First-principles data

MACE-MPA-0 (machine-learned potential) gives TaNbMoAl in P4mm a formation energy from the elements of -0.17 eV atom⁻¹.
r2SCAN-L gives ZrTaNb2Ge2 in P4mm a formation energy from the elements of -0.47 eV atom⁻¹.
WC gives Cu2ZnSiSe2Te2 in Fmm2 (remark: doubtful: it includes the strain energy of another functional's geometry) a formation energy from the elements of -0.24 eV atom⁻¹.
AM05 gives CdCo3Al2 in P4/mmm a formation energy from the elements of -0.29 eV atom⁻¹.
PET-MAD-S 1.6 (machine-learned potential) predicts that RbCsCaH4 in I4mm has a formation energy from the elements of -0.41 eV atom⁻¹.
TM predicts that Zr4GaN3 in Pm-3m has a formation energy from the elements of -1.11 eV atom⁻¹.
optB88-vdW gives LaSeCl in Pnma a formation energy from the elements of -2.57 eV atom⁻¹.
r2SCAN+D3(BJ)+SOC predicts that Hf2PdAu3 in P4mm has a formation energy from the elements of -0.76 eV atom⁻¹.
MACE-MPA-0 (machine-learned potential) predicts that CaSc2HfO6 in R-3 has a formation energy from the elements of -3.57 eV atom⁻¹.
DFT (LDA) predicts that HfZr3Ni2 in P4mm has a formation energy from the elements of -0.29 eV atom⁻¹.
DFT-HSE06 predicts that Nb8Ag in I4/mmm has a formation energy from the elements of 0.08 eV atom⁻¹.
DFT-r2SCAN predicts that W2TiMoSi4 in Pm has a formation energy from the elements of -0.29 eV atom⁻¹.
rVV10 predicts that HfSSe in P2_1/m has a formation energy from the elements of -1.49 eV atom⁻¹.
DFT-HSE06 predicts that RbLi2Bi in R3m (remark: doubtful: it includes the strain energy of another functional's geometry) has a formation energy from the elements of -0.55 eV atom⁻¹.
DFT-r2SCAN predicts that CuSiAsS in R3m has a formation energy from the elements of -0.37 eV atom⁻¹.
r2SCAN+rVV10 gives YIn2BiSeS3 in Pm a formation energy from the elements of -1.04 eV atom⁻¹.
DFT-PBEsol predicts that V3NbN4 in I4/mmm has a formation energy from the elements of -1.13 eV atom⁻¹.
RPA@r2SCAN gives Ni2In in Fd-3m a formation energy from the elements of -0.04 eV atom⁻¹.
MS-B86bl gives TiTaP in Pmmn (remark: doubtful: it includes the strain energy of another functional's geometry) a formation energy from the elements of -0.77 eV atom⁻¹.
DFT-r2SCAN gives Rh3Pd3Zn3InGa2 in Cmm2 a formation energy from the elements of -0.58 eV atom⁻¹.
PET-OMAD-S (machine-learned potential) predicts that CdY2Ag in Fm-3m has a formation energy from the elements of -0.35 eV atom⁻¹.
DFT-PBEsol gives MgCdSnS3 in P3m1 a formation energy from the elements of -0.80 eV atom⁻¹.
DFT-HSE06 predicts that Rb2Zn2OSeS in Cm has a formation energy from the elements of -1.22 eV atom⁻¹.
rev-vdW-DF2 gives Ti2HfN3 in Immm a formation energy from the elements of -1.93 eV atom⁻¹.